Calculated properties

Within HSE06 on r²SCAN+rVV10 geometries, Ce-doped polar orthorhombic HfO₂ (Pca2₁) with Ce on 12.5% of cation sites ((111) film at -2% biaxial strain, one quasi-random Hf28Ce4O64 cell, lowest unconstrained path found for polarization reversal in 32 formula units) (remark: the saddle is unconfirmed) is found to have a theoretical band gap (at the transition state) of 4.02 eV.

monoclinic (P21/c) HfO2 with C on 1.56% of the anion sites and compensating vacancies on 1.56% of the O sites (stress-free, Hf32CO62 cell) was studied in r²SCAN+rVV10, where its effective coordination number of Hf equals 6.6, its mean bond length of Hf equals 2.126 Å, its effective coordination number of O equals 3.4, its mean bond length of O equals 2.127 Å, its effective coordination number of C equals 3.9 and its mean bond length of C equals 2.140 Å.

F on O's site next to Sc on Mg's site in MgO (Fm-3m) (charge +1, spin 1/2, about C2v symmetry, nucleus: O with 6 Mg at 2.08 to 2.15 Å, 3.63 Å from the atom with the most spin, mean of 4 alike) was studied in DD-PBE0 on HSE06 geometries, where its isotropic ¹⁷O hyperfine coupling a equals -0.93 MHz, its axial ¹⁷O hyperfine coupling b (A∥ = a + 2b) equals -0.32 MHz, its quadrupole coupling eQVzz/h of ¹⁷O equals 0.40 MHz and its net spin on the atom (in its Voronoi cell) equals 0.002 electrons.

Within rev-vdW-DF2, an ordered monolayer of the phosphonic acid C12H27O3P (R-PO(OH)2 → RPO3H* + ½ H2, R = dodecyl) on pristine (111) facet of Pt (3.75 molecules per nm², 1 per cell) (remark: this kind of calculation missed its lab check) is found to have a monolayer thickness (from the uncoated surface's top atom to the molecules', not counting H) of 13.0 Å.

A surface O atom (bonded to H, and to Si of the adsorbate; donating an H bond to O; 0.3 Å above the adsorbate-free surface's top heavy atom) beside reacted SiHCl3 (split into Cl3HOSi (with OH from the slab, with no bond to the surface) and H (on Si)) on OH/H-terminated Si₀.₅Ge₀.₅(100) (OH on Si and H on Ge of each dimer, alternating sides along the row) (coverage 0.82 per nm²) was studied in r²SCAN ΔSCF on r²SCAN+rVV10 geometries (remark: its lab check passed, but had no case like this; one random arrangement of the alloy; other products may be lower), where its core-level O 1s binding energy (from the vacuum level of the adsorbate-free surface, calibrated to one measured line) equals 536.93 eV.

The band of the rock of CH3 bonded to Si (the 3rd highest in wavenumber of 3 such; one mode per cell) at the reacting site before the step O-SiMe3* + Al2Me6 → O-Al2Me5* + SiMe4 (earlier: SiMe3(NMe2) binds at O-H and loses NMe2 as HNMe2) on α-cristobalite SiO₂(101) surface with 4.9 single silanol groups per nm² (1.6 nm² cell) was studied in DFT (PBEsol) (remark: not checked against measurements; rough, from few k-points), where its infrared intensity (per cell, summed over both in-plane directions) equals 860 km/mol.

SiC (F4̄3m, No. 216) (in tension along [211], other stresses relaxed) was studied in DFT (r2SCAN) (remark: this method missed its lab check), where its ideal tensile strength (first peak of the true stress) equals 50.9 GPa and its ratio of the ideal strength to the Young's modulus equals 0.104.

Within r²SCAN+rVV10//rev-vdW-DF2, the reaction NH3* → NH2* + H* on Mo(321) precovered with 3.0 (CH3)3CN per nm² (1.67 nm² cell) (remark: the same calculation in rev-vdW-DF2 missed its lab check on clean surfaces' barriers; the layer rearranges into a lower form than its reference; the layer has a lower arrangement that the search missed; counts from the reactant's rearranged layer; the top may be too high, as its layer is in a higher form than the reactant's; the search may have missed a lower arrangement of the layer) is found to have an activation barrier from the adsorbed reactant of 0.69 eV.

Within DFT-LDA, ZrO₂:Ga,V (3.12 and 3.12 cat%, respectively) in the monoclinic P21/c phase (stress-free, one quasi-random Zr30GaVO64 cell) (remark: not checked against measurements) is found to have a shortest edge of the pseudocubic cell of 5.069 Å, a middle edge of the pseudocubic cell of 5.151 Å and a longest edge of the pseudocubic cell of 5.240 Å.

Hf(NH₂)Br₂* → Hf(NH₂)Br* + Br* on Hf/N-terminated HfN(100) was studied in rev-vdW-DF2 (remark: this method puts whole depositions too far uphill), where its reaction energy (each species adsorbed separately) equals -0.06 eV.

Within harmonic transition-state theory on r²SCAN+rVV10//rev-vdW-DF2, the reaction Co(tmeda)Cl2* → Co(CH3N(CH2)CH2CH2N(CH3)CH3)Cl2* + H* on Co/Si-terminated CoSi(100) precovered with 6.4 Cl per nm² (1.56 nm² cell, tmeda: tetramethylethylenediamine) (remark: the same calculation in rev-vdW-DF2 missed its lab check on clean surfaces' barriers; the energy of spin polarization is rev-vdW-DF2's; the barrier may be too low, as DFT didn't follow the whole path; the slab's lower magnetic state isn't used; may be too fast, as any rise to the separated fragments isn't counted; may be off by tenths of an eV, from the treatment of spin) is found to have a log10 of the forward rate constant in s⁻¹ (200 °C) of -2.5, a log10 of the forward rate constant in s⁻¹ (300 °C) of 0.3 and a log10 of the forward rate constant in s⁻¹ (400 °C) of 2.3.

a shorted capacitor of wurtzite Al0.67Sc0.33N (0001) between Au(001) electrodes (8 cation planes thick, ordered alloy with zigzag chains of the rarer cation, fcc Au strained to fit the film, abrupt single-domain model) was studied in TASK on r²SCAN+rVV10 geometries (remark: not checked against measurements), where its out-of-plane electric field in the film (negative if it opposes the polarization) equals -3.9 MV/cm.

An O atom (bonded to 3 In; 2.77 Å from the defect) at an O vacancy holding one H (charge +1; as H on metal; the missing O was bonded to 1 In and 2 Ga; nearest metals Ga at 1.9 Å, Ga at 2.2 Å, In at 2.8 Å, In at 3.4 Å and In at 3.5 Å) in amorphous mixed oxide of indium, gallium and zinc in the atomic proportions 3:1:1 was studied in HSE06 on r²SCAN geometries (remark: such values missed their lab check; a learned potential made the glass), where its quadrupole coupling C_Q of ¹⁷O equals 5.46 MHz.

The Ga_Sn–Nb_Sn complex in cassiterite (SnO₂) (in its lowest form at each charge) was studied in DD-r²SCAN (remark: not checked against measurements), where its relaxation volume (charge 0) equals -6.2 Å³, its slope of the formation energy with tensile biaxial strain in the (001) plane (charge 0) equals 74 meV/% and its slope of the formation energy with tensile strain under uniaxial stress along [100] (charge 0) equals 15 meV/%.

Within DFT (r2SCAN), a Ga atom (bonded to 4 O; 2.39 Å from the defect) at an O vacancy holding two H (charge +2; as one H on metal and a hydroxyl; the missing O was bonded to 2 Ga and 1 Zn; nearest metals Ga at 1.8 Å, Ga at 2.1 Å, Zn at 2.5 Å, Ga at 2.9 Å and Ga at 3.1 Å) in a-GaZnO (Ga:Zn = 5:1) (remark: not checked against measurements; a learned potential made the glass; without the cell's charged background, about 0.2 eV higher per unit of positive charge; with the core hole its sign may differ) is found to have an initial-state Ga 1s binding-energy shift (relative to its element's mean in the defect-free film) of 0.73 eV and an initial-state Ga 1s binding-energy shift (relative to the same atom without the defect) of 0.48 eV.

Within DFT (r2SCAN), an In atom (bonded to 5 O and 1 H; to 6 O without the defect; 2.20 Å from the defect) at an O vacancy holding one H (charge +1; as H on metal; the missing O was bonded to 1 In and 3 Zn; nearest metals Zn at 1.7 Å, Zn at 2.2 Å, In at 2.2 Å, Zn at 2.5 Å and Zn at 3.2 Å) in amorphous In-Zn oxide (In:Zn = 1:3) (remark: not checked against measurements; a learned potential made the glass; without the cell's charged background, about 0.2 eV higher per unit of positive charge; with the core hole its sign may differ) is found to have an initial-state In 1s binding-energy shift (relative to its element's mean in the defect-free film) of 0.70 eV and an initial-state In 1s binding-energy shift (relative to the same atom without the defect) of 0.51 eV.